{"compound": "wurtzite aluminum nitride", "space_group": "P63mc", "system": "calcium–calcium complex (Ca_{Al}–Ca_{Al}), charge -1, spin 1/2, about Cs symmetry, nucleus: Ca with 5 N at 2.17 to 2.81 Å, part of the defect, 2.27 Å from the atom with the most spin", "method": "hybrid DFT (HSE06)", "remark": "the isotropic part lacks core polarization", "principal ⁴³Ca hyperfine value (smallest in size) [MHz]": 1.80, "principal ⁴³Ca hyperfine value (middle in size) [MHz]": 2.03, "principal ⁴³Ca hyperfine value (largest in size) [MHz]": -4.41}
{"compound": "alpha-aluminum oxide", "system": "calcium–hydrogen complex (Ca_{Al}–H_{i}), charge +2, spin 1, about C1 symmetry, nucleus: Ca with 6 O at 2.08 to 2.42 Å, part of the defect, 4.11 Å from the atom with the most spin", "method": "hybrid DFT (HSE06)", "remark": "the isotropic part lacks core polarization", "principal ⁴³Ca hyperfine value (smallest in size) [MHz]": -10.4, "principal ⁴³Ca hyperfine value (middle in size) [MHz]": -13.2, "principal ⁴³Ca hyperfine value (largest in size) [MHz]": -16.5}